Calculations on the reaction [C6H6N]* + AlMe2(OiPr) → Me* + [C6H6N]AlMe(OiPr) (AlMe2(OiPr) = isopropoxodimethylaluminium) at a full inhibitor layer of aniline (bound by aniline + OH* → C6H6N* + H2O; 4.5 per nm²) on amorphous Al₂O₃ film surface with an areal OH density of 7.2/nm² (surface cell area 1.11 nm²) with rev-vdW-DF2//r2SCAN+rVV10 (remark: not checked against measurements; a higher saddle may lie on the way; an unconfirmed saddle; one patch of a glass that a learned potential made; the slab has a lower form) yield an energy of the transition state with respect to the separated reactants of 2.52 eV and an energy barrier with respect to the adsorbed state of 2.99 eV.
Calculations on the reaction O-H* + HfCp2Me2 → O-Hf(C5H5)2Me* + CH4 (HfCp2Me2 = bis(cyclopentadienyl)dimethylhafnium) at a full inhibitor layer of acetic acid (bound by AcOH + OH* → C2H3O2* + H2O; 3.4 per nm²) on amorphous SiO₂ film surface with an areal OH density of 4.1/nm² (surface cell area 1.45 nm²) with HSE06-D3(BJ)//r2SCAN+rVV10 (remark: not checked against measurements; one patch of a glass that a learned potential made; the slab has a lower form) yield an energy of the transition state with respect to the separated reactants of 0.95 eV, an energy barrier with respect to the adsorbed state of 1.76 eV and a ΔETS, inhibited minus uninhibited surface, each at its best site of 1.79 eV.
With optB88-vdW//r2SCAN+rVV10, we obtain for the reaction RuCp2 → C10H9Ru* + H* (by C-H scission; RuCp2 = bis(cyclopentadienyl)ruthenium) at a full inhibitor layer of acetylacetone (enol) (bound by Hacac → C5H7O2* + ½ H2; 2.7 per nm²) on clean (111) facet of Cu (surface cell area 1.48 nm²) (remark: not checked against measurements; the inhibitors move aside, over an unknown barrier) an energy of the transition state with respect to the separated reactants of 1.02 eV, an energy barrier with respect to the adsorbed state of 1.69 eV, a ΔETS, inhibited minus uninhibited surface, each at its best site of 0.62 eV and an adsorbed-product state energy with respect to the isolated reactants of 0.34 eV.
Calculations on the reaction O-H* + HfCp2Me2 → O-Hf(C5H5)2Me* + CH4 (HfCp2Me2 = bis(cyclopentadienyl)dimethylhafnium) on hydroxylated monoclinic ZrO₂(1̄11) facet bearing 4.5 bridging OH groups per square nanometer (surface cell area 1.33 nm²) with ωB97M-V//r2SCAN+rVV10 (remark: r2SCAN+rVV10 missed its lab check on barriers) yield an energy of the transition state with respect to the separated reactants of -0.57 eV.
With optB88-vdW//r2SCAN+rVV10, we obtain for the reaction MoOF4 → MoOF3* + F* at a full inhibitor layer of aniline (bound by aniline → C6H6N* + ½ H2; 2.6 per nm²) on clean (110) facet of Mo (surface cell area 1.54 nm²) (remark: not checked against measurements; the inhibitors move aside, over an unknown barrier; the top may be a constrained point on the way into the layer) an energy of the transition state with respect to the separated reactants of -0.48 eV.
Calculations on the reaction WCl5 → WCl4* + Cl* at a full inhibitor layer of (dimethylamino)trimethylsilane (bound by SiMe3(NMe2) → SiC5H14N* + ½ H2; 2.0 per nm²) on clean (110) facet of W (surface cell area 1.48 nm²) with rev-vdW-DF2//r2SCAN+rVV10 (remark: not checked against measurements; from a constrained structure, not a true saddle; the inhibitors move aside, over an unknown barrier) yield an energy of the transition state with respect to the separated reactants of -4.22 eV and an energy barrier with respect to the adsorbed state of 0.43 eV.
Calculations on the reaction Hf(NMe2)4 → HfC8H24N4(H2)* (in which the surface's O-H bond parts, with what it took from the surface in brackets; Hf(NMe2)4 = tetrakis(dimethylamido)hafnium) at a full inhibitor layer of acetic acid (bound by AcOH + OH* → C2H3O2* + H2O; 3.4 per nm²), less one molecule per cell, on a-WO₃ surface (4.1 OH nm⁻²) representing the native oxide of tungsten (surface cell area 1.46 nm²) with HSE06-D3(BJ)//r2SCAN+rVV10 (remark: not checked against measurements; one patch of a glass that a learned potential made) yield an energy of the transition state with respect to the separated reactants of -0.63 eV, an energy barrier with respect to the adsorbed state of 0.82 eV and an adsorbed-product state energy with respect to the isolated reactants of -3.15 eV.
With PBE0-D3(BJ) on r2SCAN+rVV10 geometries, we obtain for the reaction Si-O + H2 → Si-H + H-O of one molecule with one Si-O bond in fluorosilicate glass (SiOF) with 7% F (modelled as Si36F8O68) (at one 1.62 Å bond picked for a low transition state, with the attacked Si bonded to 1 F and 3 O, and the leaving O to 2 Si at an angle of 122° to the bond) (remark: barely checked against measurements; the glass is a bond-switching model; probably about 0.2 eV too low, to judge by coupled cluster on molecules) an E(TS) − E(free molecule) − E(empty glass) of 2.22 eV and an activation energy relative to the molecule's lowest-energy state next to the bond of 2.31 eV.
Calculations on the reaction HfI4 → HfI4* (between the inhibitors) at a full inhibitor layer of butanal (bound by butanal → C4H7O* + ½ H2; 3.8 per nm²) on clean (0001) facet of Ru (surface cell area 1.57 nm²) with r2SCAN+rVV10 (remark: not checked against measurements; the inhibitors move aside, over an unknown barrier; the top may be a constrained point on the way into the layer) yield an energy of the transition state with respect to the separated reactants of -0.32 eV and an energy barrier with respect to the adsorbed state of 0.31 eV.
Calculations on the reaction [C4H3S]* + Ru(EtCp)2 → EtCp* + [C4H3S]Ru(EtCp)* (Ru(EtCp)2 = bis(ethylcyclopentadienyl)ruthenium) at a full inhibitor layer of thiophene (bound by thiophene → C4H3S* + ½ H2; 3.9 per nm²), less one molecule per cell, on TiN(100) (clean surface) (surface cell area 1.78 nm²) with rev-vdW-DF2//r2SCAN+rVV10 (remark: not checked against measurements; from a constrained structure, not a true saddle) yield an energy of the transition state with respect to the separated reactants of 2.85 eV and an energy barrier with respect to the adsorbed state of 3.85 eV.
Calculations on the reaction Ta-O + H2O → Ta-OH + H-O of one molecule with one Ta-O bond in Ta₂O₅ in non-crystalline form (attack at the Ta of one TaO6 unit, 2.05 Å bond taken as typical, leaving O shared by 3 Ta at 108° and 124° to this bond) with PBE0-D3(BJ) on r2SCAN+rVV10 geometries (remark: barely checked against measurements; a learned potential made the glass; other bonds change too; probably about 0.2 eV too low, to judge by coupled cluster on molecules; the search is unsure in glasses with a metal; the attacked bond doesn't fully break; a higher saddle may lie on the way) yield an E(TS) − E(free molecule) − E(empty glass) of 1.20 eV and an activation energy relative to the molecule's lowest-energy state next to the bond of 0.86 eV.
With HSE06-D3(BJ)//r2SCAN+rVV10, we obtain for the reaction O-H* + Hf(NMe2)4 → O-Hf(NMe2)3* + HNMe2 (Hf(NMe2)4 = tetrakis(dimethylamido)hafnium) at a full inhibitor layer of ethanol (bound by EtOH + OH* → C2H5O* + H2O; 3.4 per nm²), less one molecule per cell, on amorphous MoO₃ with an OH density of 4.1 nm⁻², as a model of native Mo oxide (surface cell area 1.46 nm²) (remark: not checked against measurements; a structure isn't fully relaxed; from a constrained structure, not a true saddle; its electronic state is in doubt; may be too low, as electrons probably enter the slab's coarsely sampled conduction band; one patch of a glass that a learned potential made; the true top may be higher) an energy of the transition state with respect to the separated reactants of -2.01 eV and an energy barrier with respect to the adsorbed state of 0.26 eV.
Calculations on the reaction Si-N + H2O → Si-OH + H-N of one molecule with one Si-N bond in amorphous SiOCN network in which 11% of the atoms are hydrogen (simulation cell Si₄₀O₄₀N₁₈C₁₀H₁₄) (one site chosen for a low-lying TS, bond length 1.73 Å, attacked Si neighbors: 2 O + 1 N + 1 C, leaving N neighbors: 3 Si, angles to the bond: 107°, 135°) with rev-vdW-DF2 on r2SCAN+rVV10 geometries (remark: barely checked against measurements; the glass is a bond-switching model; probably about 0.2 eV too low, to judge by coupled cluster on molecules; the attacked bond doesn't fully break) yield an E(TS) − E(free molecule) − E(empty glass) of 0.46 eV and an activation energy relative to the molecule's lowest-energy state next to the bond of 0.89 eV.
Calculations on the reaction O-H* + Hf(NMe2)4 → O-Hf(NMe2)3* + HNMe2 (Hf(NMe2)4 = tetrakis(dimethylamido)hafnium) at a full inhibitor layer of pyrrole (bound by pyrrole + OH* → C4H4N* + H2O; 3.3 per nm²) on amorphous HfO2 with 6.7 OH per nm² (1.19 nm² cell) with ωB97M-V//r2SCAN+rVV10 (remark: not checked against measurements; an unconfirmed saddle; one patch of a glass that a learned potential made) yield an energy of the transition state with respect to the separated reactants of -0.49 eV, an energy barrier with respect to the adsorbed state of 0.64 eV and a ΔETS, inhibited minus uninhibited surface, each at its best site of 1.64 eV.
With r2SCAN on r2SCAN+rVV10 geometries, we obtain for the reaction P=O + NH3 → P(NH2)-OH of one molecule with one P=O bond in Si₃₂P₄O₇₄ model of phosphosilicate glass with one phosphorus atom per eight silicon atoms (at one 1.45 Å bond picked as typical, with the attacked P bonded to 4 O, and the double bond's O to 1 P) (remark: barely checked against measurements; the glass is a bond-switching model; probably about 0.2 eV too low, to judge by coupled cluster on molecules) an E(TS) − E(free molecule) − E(empty glass) of 1.64 eV and an activation energy relative to the molecule's lowest-energy state next to the bond of 1.85 eV.
With rev-vdW-DF2//r2SCAN+rVV10, we obtain for the reaction Ru(chd)(CO)3 → Ru(chd)(CO)2* + CO (Ru(chd)(CO)3 = tricarbonyl(1,3-cyclohexadiene)ruthenium) at a full inhibitor layer of acetic acid (bound by AcOH + NH2* → C2H3O2* + NH3; 4.3 per nm²), less one molecule per cell, on a-Si₃N₄ surface bearing 4.3 NH₂ groups and 4.3 NH groups per nm² (surface cell area 1.16 nm²) (remark: not checked against measurements; an unconfirmed saddle; its edge-sharing tetrahedra may be unusually reactive; one patch of a glass that a learned potential made; the slab has a lower form) an energy of the transition state with respect to the separated reactants of 1.05 eV, an energy barrier with respect to the adsorbed state of 1.69 eV and a ΔETS, inhibited minus uninhibited surface, each at its best site of 0.17 eV.
With PBE0-D3(BJ) on r2SCAN+rVV10 geometries, we obtain for the reaction Si-O + NH3 → Si-NH2 + H-O of one molecule with one Si-O bond in organosilicate glass (SiCOH) with CH3/Si = 1/3 (Si₃₀C₁₀O₅₅H₃₀ model) (a single typical 1.62 Å bond between the attacked Si (bound to 4 O) and the leaving O (bound to 2 Si, bond angle 137°)) (remark: barely checked against measurements; the glass is a bond-switching model; probably about 0.2 eV too low, to judge by coupled cluster on molecules) an E(TS) − E(free molecule) − E(empty glass) of 1.65 eV and an activation energy relative to the molecule's lowest-energy state next to the bond of 1.90 eV.
With rev-vdW-DF2//r2SCAN+rVV10, we obtain for the reaction [C5H6O2]H* + HfCl4 → [C5H6O2]HfCl3* + HCl at a full inhibitor layer of acetylacetone (enol) (bound by Hacac → C5H7O2* + ½ H2; 2.4 per nm²) on clean (111) facet of Pt (surface cell area 1.67 nm²) (remark: not checked against measurements) an energy of the transition state with respect to the separated reactants of -0.15 eV, an energy barrier with respect to the adsorbed state of 0.67 eV and an overall energy change of reaction from isolated reactants to isolated products of -0.11 eV.
With PBE0-D3(BJ) on r2SCAN+rVV10 geometries, we obtain for the reaction Si-Si + H2 → Si-H + H-Si of one molecule with one Si-Si bond in a-Si:H with 10 at.% H (H₁₂Si₁₀₈ model) (at one representative 2.33 Å bond, attacked Si coordinated to 4 Si, leaving Si coordinated to 4 Si at 89°, 111° and 134° to that bond) (remark: barely checked against measurements; a learned potential made the glass; other bonds change too; some cells of the glass have a lower form; probably about 0.2 eV too low, to judge by coupled cluster on molecules) an E(TS) − E(free molecule) − E(empty glass) of 1.79 eV.
With rev-vdW-DF2//r2SCAN+rVV10, we obtain for the reaction PH3(g) → PH2* + H* (dissociative adsorption; PH2 goes to the Si atom and H to the C atom) at the two atoms of one dimer (bare Si and bare C) on clean Si(001)-(2×1) (2.36 nm² supercell) (remark: r2SCAN+rVV10 missed its lab check on barriers) an ETS − E(separated reactants) of -0.17 eV and a reverse barrier of 2.10 eV.
Calculations on the reaction Si-O + H2O → Si-OH + H-O of one molecule with one Si-O bond in organosilicate glass (SiCOH) with one methyl group to each Si (modelled as Si22C22O33H66) (at one 1.63 Å bond picked as typical, with the attacked Si bonded to 3 O and 1 C, and the leaving O to 2 Si at an angle of 130° to the bond) with r2SCAN+rVV10 (remark: barely checked against measurements; the glass is a bond-switching model; probably about 0.2 eV too low, to judge by coupled cluster on molecules) yield an E(TS) − E(free molecule) − E(empty glass) of 1.19 eV and an activation energy relative to the molecule's lowest-energy state next to the bond of 1.64 eV.
With optB88-vdW//r2SCAN+rVV10, we obtain for the reaction HfCl4 → HfCl3* + Cl* at a full inhibitor layer of aniline (bound by aniline → C6H6N* + H*; 4.5 per nm²) on bare C54-TiSi2(001) (1.57 nm² cell) (remark: not checked against measurements; from a constrained structure, not a true saddle; the inhibitors move aside, over an unknown barrier; the slab has a lower form; the top may be a constrained point on the way into the layer) an energy of the transition state with respect to the separated reactants of 2.29 eV and a ΔETS, inhibited minus uninhibited surface, each at its best site of 5.51 eV.